formula, method, shortest bond from adsorbate C to surface Ru [Å], longest C-C bond length within the adsorbate [Å], C-H bond length within the adsorbate [Å]
cyclo[C(C)CCHCHCH] adsorbed on Ru(0001), rev-vdW-DF2, 2.02, 1.49, 1.09